AgCuGa₂Se₄ (I-42m)
functional: r2SCAN+D3(BJ)-ATM
E_form: -0.51 eV/atom

Sn2HfO4 (P42/mbc)
functional: DFT-PBEsol
E_form: -2.22 eV/atom

Li₄CaP₂ (R-3m)
functional: GAM
remark: doubtful: it includes the strain energy of another functional's geometry
E_form: -0.45 eV/atom

Ba₂LuBiO₆ (R-3)
functional: DFT (LDA)
remark: doubtful: it includes the strain energy of another functional's geometry
E_form: -2.82 eV/atom

CaTiPt₂In (I-4m2)
functional: OFR2
E_form: -0.76 eV/atom

SrPdIn (P-6m2)
functional: r2SCAN+SOC
E_form: -0.63 eV/atom

B₂PSb (P-4m2)
functional: TM
E_form: 0.11 eV/atom

LaSrPdAg (Amm2)
functional: DFT-HSE06
remark: doubtful: it includes the strain energy of another functional's geometry
E_form: -0.51 eV/atom

ZnMoS4 (P2/c)
functional: rVV10
E_form: -0.51 eV/atom

In₂SSe₂ (C2/m)
functional: DFT-PBEsol
E_form: -0.51 eV/atom

potassium aurate (C2/m)
functional: r2SCAN+rVV10
E_form: -0.95 eV/atom

NbCd₂ (P6/mmm)
functional: DFT-PBEsol
E_form: 0.30 eV/atom